Simulation summary

Formula	Space group	System	Method	Result
Sr2Ca4Mn5TiO18	P-3, No. 147	-	r²SCAN+U	calculated bandgap 1.64 eV
YZrGe2	Pbcm, No. 57	-	r²SCAN+rVV10	calculated density 6.60 g/cm3; energy relative to the most stable decomposition products 19 meV/atom; E_coh per atom 5.55 eV per atom; density of states at the Fermi level 0.33 per eV per atom
NaZrIr5Si2	P4/mmm, No. 123	-	r²SCAN	volume per atom 15.9 Å3/atom
MgZrRh2	Fm-3m, No. 225	(210) slab	r²SCAN	E_surf 2.13 J m⁻²